First-principles data

## InGaZnO4 in the amorphous phase, 96 O atoms, melt-quench model no. 2, without defects
HSE06 on r²SCAN geometries results
remark: such values missed their lab check; a learned potential made the glass
average magnitude of the ¹⁷O quadrupole coupling constant C_Q over all O atoms: 3.82 MHz
average absolute nuclear quadrupole coupling constant (C_Q) of ¹⁷O for the 50 sites with 3-fold metal coordination: 4.89 MHz
average absolute nuclear quadrupole coupling constant (C_Q) of ¹⁷O for the 45 sites with 4-fold metal coordination: 2.67 MHz